DFT results

Task: estimate the r2SCAN+rVV10 result for CoGe2Ir (Pmc2_1, #26).
Answer: volume 14 Å³/atom

Q: What does PET-OMat-S (machine-learned potential) give for Cu5W (C2/m, #12) (remark: without LO-TO splitting)?
A: The highest zone-center phonon is 256 cm-1.

Task: estimate the PET-OMat-S (machine-learned potential) result for HgRb2Te (Fm-3m, #225).
Answer: lowest optical phonon at the zone centre (negative if imaginary) 31.49 cm⁻¹

Task: estimate the DFT-r2SCAN result for AgMgO6SSe (Cm, #8).
Answer: density 3.972 g/cm³, mean distance to the nearest neighbour 1.700 Å, lattice constant a 8.237 Å, lattice constant b 5.323 Å, lattice constant c 6.480 Å and β of the conventional cell 93.35 °

Q: What does DFT-HSE06 give for ordered Mg1.75Zn0.25Sn (P-43m, #215)?
A: The formation energy is -0.2 eV/atom.

Q: What does DFT-PBEsol give for SrAu2Ga (R-3m)?
A: The volume is 23 Å³/atom.

Q: What does DFT-r2SCAN give for Cu2CdSiS4 (Pmn21) (-1.5% uniaxial strain along [010])?
A: The lowest optical phonon at the zone centre (negative if imaginary) is 50.52 cm⁻¹, the mean electronic relative permittivity is 6.754 and the long-wavelength refractive index (mean over directions) is 2.599.

Q: What does DFT-PBEsol give for AlGaNbTi (Pmmm, #47) (+1% biaxial strain in the (100) plane)?
A: The density of states within about 0.2 eV of the Fermi level is 0.535 states/eV per atom, the mean Fermi velocity is 4.991 10⁵ m/s, the energy relative to the unstrained cell is 0.905 meV/atom and the mean in-plane stress, positive in tension is 1.083 GPa.

Task: estimate the HSE03+SOC result for CaO6SrTi2 (Imm2, #44).
Answer: volume 12 Å³/atom

Q: What does DFT-PBEsol give for CuNi2Ru (P-6m2, #187) (+0.5% biaxial strain in the (11-20) plane)?
A: The volume is 12 Å³/atom.

Q: What does PET-OMAD-S (machine-learned potential) give for As2CaCu4 (R-3m, #166) (+4.5% shear strain between [0001] and [1-100])?
A: The lowest optical phonon at the zone centre (negative if imaginary) is 59.51 cm⁻¹.

Task: estimate the DFT-r2SCAN result for Al4Cu2Rh (Cmmm, #65).
Answer: electron-phonon coupling constant λ 0.219 and electrons' mean free path at 300 K 21.41 nm

Task: estimate the PET-OMat-S (machine-learned potential) result for AsBr6Li2Tl (R-3, #148).
Answer: formation energy -1.1 eV/atom

Q: What does rVV10 give for GeSe2 (P6_3mc, #186) (-4.5% biaxial strain in the (0001) plane, other dimensions held) (remark: doubtful: it relaxed to a cell whose proportions differ from the given one's by over 8%)?
A: The lowest optical phonon at the zone centre (negative if imaginary) is 32.88 cm⁻¹.

Q: What does PBEsol on HSE06 bands with spin–orbit coupling give for Al2AsGaP2 (I-4m2, #119) (+1.5% biaxial strain in the (001) plane)?
A: The electron mobility at 300 K (mean over directions) is 438.1 cm²/(V s), the electron mobility at 300 K (in the strained plane, on average) is 575.1 cm²/(V s), the electron mobility at 300 K (normal to the strained plane) is 164.1 cm²/(V s), the hole mobility at 300 K (mean over directions) is 260.6 cm²/(V s), the hole mobility at 300 K (in the strained plane, on average) is 232.6 cm²/(V s) and the hole mobility at 300 K (normal to the strained plane) is 316.7 cm²/(V s).

Task: estimate the PET-OMAD-S (machine-learned potential) result for AlIrRhTa (I-4m2, #119).
Answer: elastic constant C44 105.2 GPa, Poisson's ratio (Hill average) 0.329, longitudinal speed of sound in a polycrystal 5.095 km/s, transverse speed of sound in a polycrystal 2.572 km/s and elastic Debye temperature 350.7 K